Computed values

When ordered In₀.₂₅Ga₀.₇₅S (P3m1) (on the lattice of InGa3Se4) is calculated with PBEsol+D3(BJ), the conduction-band effective mass is 0.16 m_0.
When Pb₂SnHfO₆ (P4/mmm) is calculated with MACE-MPA-0 (machine-learned potential), the enthalpy of formation is -2.11 eV per atom.
When Hf₂Nb₃CN₄ (Cm) (+1.5% shear strain between [001] and [010]) is calculated with PBEsol, the mean nearest-neighbour distance is 2.175 angstrom, the shortest N nearest-neighbour distance is 2.153 angstrom and the longest N–X distance (X = first-shell neighbor) is 2.369 angstrom.
When Ba₂LuMn₃O₇ (Pmmm) is calculated with PBE+U, the cell volume per atom is 14.3 A^3/atom.
When Ti₂NbN₃ (P3̄m1) (-0.75% uniaxial strain along [0001]) is calculated with PBE, the cell volume per atom is 10.0 A^3/atom.
When TiRu₃O₈ (C2/m) is calculated with MACE-MPA-0 (machine-learned potential), the enthalpy of formation is -1.61 eV per atom.
We ran MACE-MPA-0 (machine-learned potential) on chalcopyrite beryllium silicon nitride (+1.6% uniaxial strain along [001]) and found that its ΔE vs. the undeformed cell is 2.065 meV per atom and its axial stress under uniaxial loading (tensile positive) is 4.939 GPa.
We ran PBEsol on AlBiFe2O6 (R3) (+3% uniaxial strain along [0001], other dimensions held) and found that its conduction-band effective mass is 1.71 m_0.
When ordered Sn₀.₅Ge₀.₅ (P6₃/mmc) is calculated with PBE+SOC (remark: doubtful), the N(E) within ~0.2 eV of E_F is 0.476 states/eV per atom.
When WCo₂ (P3̄m1) (on the lattice of WMo2) is calculated with PBE, the computed electronic band gap is 0.00 eV.
When Mn₂FeTe₃ (R3̄c) is calculated with revPBE, the N(E) within ~0.4 eV of E_F is 1.020 states/eV per atom, the electron spin polarization in an energy window around E_F is -37.80 % and the maximum local spin moment is 3.076 μ_B.
We ran PBE on LiMgAuSn (F-43m) (on the lattice of LiMgPdSn) and found that its incompressibility is 93 GPa.
When MgAl₂CGe (P3m1) is calculated with PET-OMat-S (machine-learned potential), the lowest zone-center optical phonon frequency (negative if imaginary) is 154.6 cm⁻¹.
We ran PBEsol on AuCdSn2 (P-3m1) and found that its computed electronic band gap is 0.00 eV.
We ran LDA on Th (Fm-3m) (started as I4/mmm) and found that its incompressibility is 63 GPa. Measurements on it find a bulk modulus of 53.94 GPa (298 K).
When W₂SSeTe₂ (P3m1) (at 2 GPa) is calculated with GLLB-SC, the conduction-band effective mass is 0.48 m_0.
When W₃MoS₄Se₄ (Pmm2) is calculated with PET-OMat-S+D3(BJ) (machine-learned potential), the cell volume per atom is 18.7 A^3/atom.
When rock-salt potassium iodide is calculated with r2SCAN+D3(BJ), the direction-averaged hole mass m_h (harmonic mean) is 1.054 m_0.
When zinc-blende GaN (F-43m) is calculated with r2SCAN, the computed electronic band gap is 2.17 eV. As measured, GaN (F-43m) has a band gap of 3.3 eV (cubic).
We ran PBE+D3(BJ) on Sn₂PtS₄Se₂ (P3m1) (at 1 GPa) and found that its relative volume change is -2.864 %.
We ran PBEsol on ScInO₃ (R32) (+2% biaxial strain in the (0001) plane) and found that its computed minimum direct band gap is 2.777 eV.
When an atomically thin sheet of ordered W₀.₅Mo₀.₅Te₂ is calculated with PBEsol, the a-axis lattice constant is 3.412 angstrom, the lattice parameter b is 6.258 angstrom, the mean nearest-neighbour distance is 2.720 angstrom, the geometric thickness (center to center of the outermost atoms) is 4.132 angstrom, the shortest Mo nearest-neighbour distance is 2.682 angstrom and the longest Mo–X distance (X = first-shell neighbor) is 2.834 angstrom.
When HfTiN (Cmmm) is calculated with r2SCAN, the cell volume per atom is 13.8 A^3/atom.
When an atomically thin sheet of CrNbSe₄ (+2.4% biaxial strain in its plane) is calculated with revPBE (remark: doubtful), the electron work function is 5.61 eV.
We ran PW91 on ordered Mg₀.₅Zn₀.₅O (P3m1) (-0.5% biaxial strain in the (0001) plane) and found that its conduction-band effective mass is 0.26 m_0.
When ordered ZnS₀.₅Se₀.₅ (P4̄m2) (+0.8% biaxial strain in the (110) plane) is calculated with PBE, the ΔE vs. the undeformed cell is 0.538 meV per atom and the average of the two in-plane principal stresses (tension taken as positive) is 0.629 GPa.
We ran r2SCAN on rhombohedral aluminium trifluoride and found that its computed minimum direct band gap is 9.102 eV. Experiment gives it a band gap of 11.0 eV (approximate value).
We ran PBE on NdCo₂Ga₄ (Cmcm) and found that its cell volume per atom is 17.1 A^3/atom.
When MoSnTe₄ (P6̄m2) is calculated with rev-vdW-DF2, the enthalpy of formation is -0.07 eV per atom.
When Sn2GeTe3 (P-3m1) (+2% uniaxial strain along [0001], other dimensions held) is calculated with PBEsol (remark: doubtful), the ΔE vs. the undeformed cell is 2.890 meV per atom.
We ran LDA on TaNbC2 (P-6m2) and found that its a-axis lattice constant is 3.662 angstrom, its c-axis lattice parameter is 4.366 angstrom, its calculated density is 9.758 g/cm^3, its mean nearest-neighbour distance is 2.114 angstrom, its shortest C nearest-neighbour distance is 2.114 angstrom and its longest C–X distance (X = first-shell neighbor) is 2.183 angstrom.
We ran TPSS on marcasite ruthenium diphosphide (+3% uniaxial strain along [100]) and found that its direction-averaged hole mass m_h (harmonic mean) is 0.250 m_0.